With harmonic transition-state theory on rev-vdW-DF2, we obtain for the splitting of adsorbed MoOBr3 into adsorbed MoOBr2 and one bromine adatom on the silicon-terminated (10-11) plane of hexagonal MoSi2 (remark: this method missed its lab check on barriers; the surface itself rearranges; no saddle, as the path falls straight to the products) a lg(k_fwd/s⁻¹) at 200 °C of 13.0, a lg(k_fwd/s⁻¹) at 300 °C of 13.0, a lg(k_fwd/s⁻¹) at 400 °C of 12.9 and a common logarithm of the rate constant of the back reaction in s⁻¹ per site, at 300 °C and unit coverages of 5.6.
With HSE06 hybrid DFT, we obtain for V_O near the SiO2/4H-SiC interface, polar (0001) and (000-1) faces (2.6 Å into the amorphous SiO2 from interface 1, the Si face, (0001), of 4H-SiC against SiO2, at a site bonded to 2 Si) (remark: one site in one model; the carrier is trapped on other atoms nearby; this method missed its lab check) a C-13 Fermi contact hyperfine constant A_iso of the most spin-polarized atom, charge state +1 of 84.2 MHz.
Calculations on CHCO adsorbed on Cu(111) with r2SCAN+rVV10//rev-vdW-DF2 (remark: the same calculation in rev-vdW-DF2 missed its lab check) yield a formation energy w.r.t. CH4(g) + H2O(g) + H2(g) of 3.78 eV.
Calculations on S at the coincidence interface of Rh(111) with β-Si3N4(0001) (one solute atom per 1.56 nm², matched at 25:3 surface cells, rotated by 30°, Si3N4 strained by 2% and 2%) with DFT (PBEsol) (remark: not checked against measurements; an idealized interface, with no sites tried inside the Si3N4) yield a segregation energy at the most stable site, relative to a substitutional site in bulk Rh (negative = favorable segregation) of -2.10 eV.
With rev-vdW-DF2, we obtain for substitutional defect Br_S in an unsupported 1T-ZrS2 sheet one monolayer thick (remark: a shallow level, mostly set by the cell's size; depends on the cell's size; such values missed their lab check) a (1+/0) defect level above the top of the valence band of 0.94 eV, a (1+/0) defect level below the bottom of the conduction band of 0.20 eV and a vacuum-referenced (+1/0) charge transition level of -5.66 eV.
With rev-vdW-DF2, we obtain for the reaction CH3CCH* → CH3CC* + H* on Si-terminated IrSi(011) (axes b < a < c) (remark: this method missed its lab check) an activation energy from the adsorbed reactant of 1.20 eV and a transition-state energy referenced to the vapour-phase reactant of -0.95 eV.
Calculations on the gas-phase dissociation Ge2H6⁺ → GeH2(GeH3) + H⁺ with ωB97M-V//ωB97X-D3(BJ) (remark: not checked against measurements) yield a dissociation energy D_0 of 7.67 eV.
With PBEsol on r2SCAN+rVV10 geometries, we obtain for a free-standing HfO2 slab (parent phase: polar orthorhombic Pca21, orientation: (101), cation layers: 6) (polar axis c, with 3 H2O taken up on each face and 1 × (H⁺ taken off on the positive face and H⁺ added on the negative face) per 36 Å² cell) (remark: not checked against measurements) a surface energy γ (mean of both faces, relative to the crystal and free H2O at 0 K) of -0.2 J/m², a ΔE vs. bulk m-phase (P21/c) and free H2O at 0 K of -14.7 meV per cation, an energy of the parent bulk crystal relative to the bulk monoclinic (P21/c) phase of 60.0 meV per cation and a H2O uptake energy per cell with respect to the clean slab (negative values favor uptake) of -9.757 eV.
With r2SCAN ΔSCF on r2SCAN+rVV10 geometries, we obtain for an O atom (bonded to C, and to 2 Mo of the surface) of intact adsorbed benzaldehyde on Mo(110) slab with a p(2×1) array of O adatoms in threefold-coordinated hollows (½ monolayer) (coverage 0.89 per nm²) (remark: its lab check passed, but had no case like this) an O 1s binding energy (referenced to the Fermi level, calibrated to one measured line) of 530.84 eV.
With r2SCAN-D4//ωB97X-D3(BJ), we obtain for the formation of the FeCl2⁺/Cl⁻ ion pair in electron collisions with free FeCl3 molecules (remark: not checked against measurements) a reaction threshold energy from thermochemistry at 0 K of 8.97 eV.
With PBEsol ΔSCF on r2SCAN+rVV10 geometries, we obtain for a Cl atom (bonded to Al) of intact adsorbed AlMeCl2 on bare Rh(111) surface (coverage 1.01 per nm²) (remark: not checked against measurements) a core-level Cl 2p3/2 binding-energy shift (relative to Cl bonded to Al in gaseous AlMeCl2, after adding the adsorbate-free surface's work function) of -2.33 eV.
With LAK on r2SCAN geometries, we obtain for an O atom (bonded to 3 In and 1 Zn; 3.38 Å from the defect) at an O vacancy holding two H (charge +2; as one H on metal and a hydroxyl; the missing O was bonded to 3 In; nearest metals In at 2.1 Å, In at 2.1 Å, In at 2.3 Å, In at 3.4 Å and In at 3.6 Å) in a-In-Zn-O (cation ratio In:Zn = 5:1) (remark: such values missed their lab check; a learned potential made the glass; includes a lasting rearrangement of the glass) a ¹⁷O quadrupolar coupling constant C_Q of 2.55 MHz.
Calculations on the reaction O-H* + WF6 → O-WF5* + HF on Cu2O(100) with 5.6 bridging OH/nm² (model of native copper oxide) (1.43 nm² cell, gas at 10 Pa) with transition-state theory on optB88-vdW//r2SCAN+rVV10 (remark: r2SCAN+rVV10 missed its lab check on sticking probabilities) yield a kB T² d ln k/dT for the reaction from the adsorbed state at 250 °C of 0.52 eV, a decadic logarithm of the rate coefficient in s⁻¹ for reaction out of the adsorbed state at 250 °C of 7.9, a common logarithm of the rate coefficient for the reverse process (per second) at 250 °C of -0.9 and a log10 of the probability of reaction per gas-surface collision at 250 °C of -4.1.
Calculations on the etch step (*C)3SiF + H(g) → Si-H-C, with the radical bridging the two atoms whose bond has parted (H• breaking the Si-C back bond, from the C side) on F-covered 4H-SiC(0001) with one adatom bound to each topmost Si (0.98 nm² cell) with r2SCAN+rVV10 (remark: on the hexagonally stacked one of this polytype's two terraces) yield a ZPE correction to ΔE_rxn (product relative to separated reactants) of 0.19 eV.
With r2SCAN meta-GGA, we obtain for heavily tin-doped 3C-SiC (F-43m, doping concentration 1.5×10²¹ cm⁻³, 3.12% Si-site substitution) (periodic array of neutral dopants, at the undoped r2SCAN lattice, no spin-orbit coupling) (remark: not checked against measurements) an EV(doped) − EV(undoped) with the host cores aligned of 0.019 eV, a spectral weight retained by the valence band edge of 94 %, a percentage contribution of tin to the valence band maximum (VBM) of 3.0 %, a CBM shift upon doping, with host-core alignment of 0.017 eV, a spectral weight retained by the conduction band edge of 98 % and a Sn character of the CBM of 4.2 %.
Calculations on a Ni self-interstitial in nickel disilicide (NiSi2) [Fm-3m, No. 225] with RPBE + transition-state theory with r2SCAN vibrations (remark: the same calculation in r2SCAN missed its lab check on diffusion in compounds; an unusually small prefactor, for which the harmonic approximation is untested) yield a log10 of the defect diffusion coefficient in cm²/s at 300 °C of -14.9.